Simulation summary

Within MEAM (force field), MnFeNi6 (Fm-3m) (-0.75% biaxial strain in the (001) plane) is found to have an energy difference ΔE with respect to the unstrained lattice of 0.869 meV/atom and an average of the two in-plane principal stresses (tension taken as positive) of -1.667 GPa.
Within MACE-MPA-0 (machine-learned potential), NbMoRuCo (Pmmm) (+2.4% biaxial strain parallel to (001)) is found to have a mean atomic volume of 14.8 Å³/atom.
Within GFN1-xTB (tight binding), w-BN is found to have an arithmetic mean of the Voigt and Reuss shear moduli of 361.2 GPa, an isotropic Young's modulus in the Voigt–Reuss–Hill (VRH) scheme of 827.1 GPa and a relative total energy (P-6m2 phase taken as zero) of -92.61 meV/atom. Measurements on BN (cubic, F-43m) find a shear modulus of 409 GPa. Measurements on BN (phase not stated) find a Young's modulus of 83 GPa (ceramic, hot pressed, about 5% porosity).
RuNiAl2 (P4/mmm) (uniaxial strain ε = +3.6% along [001]) was studied in LDA, where its theoretical band gap equals 0.00 eV.
HfZrO4 (Pc) was studied in PBEsol, where its mean atomic volume equals 11.5 Å³/atom.
Ti2Ag (I4/mmm) was studied in EAM (force field), where its minimum optical phonon frequency ω_min at the Γ point (imaginary modes negative) equals 111.7 cm^-1.
Within PBE, Ir2PtCoSi4 (Pm) is found to have a mean atomic volume of 14.1 Å³/atom.
ScGe2TaS6 (Fm-3m) was studied in LDA (remark: doubtful: it includes the strain energy of another functional's geometry), where its ΔH_f equals -0.56 eV per atom.
In4TeSe2S (Cm) was studied in PBE, where its ΔH_f equals -0.39 eV per atom.
A nanosheet of AlSe was studied in HSE06@PBE, where its theoretical E_g (direct) equals 3.325 eV.
AgPdGa6 (P4/mmm) was studied in r2SCAN (remark: doubtful: it includes the strain energy of another functional's geometry), where its ΔH_f equals -0.07 eV per atom.
AuGd (Pm-3m) was studied in LDA, where its ΔH_f equals -0.85 eV per atom.